compound	space group	case	functional	remark	result
AlB2N3	Imm2	at 4 GPa	MN15	-	theoretical minimum direct energy gap 6.499 eV
Zn2Pt2LaEu	P-3m1	-	MACE-MPA-0 (machine-learned potential)	without LO-TO splitting	highest optical phonon frequency at Γ 175 cm⁻¹
Mo3V	Fm-3m	-	WC	-	theoretical band gap Eg 0.00 eV
CuNbTi2	Fm-3m	-	SevenNet-0 (machine-learned potential)	-	lowest Γ-point phonon frequency excluding acoustic modes (imaginary reported as negative) 114.6 cm⁻¹